Simulation summary

When Mn<sub>3</sub>Pd<sub>2</sub>Ni<sub>2</sub> [R3m, no. 160] is calculated with GGA-PBE (remark: not the ground state; doubtful), the calculated bandgap is 0.00 eV.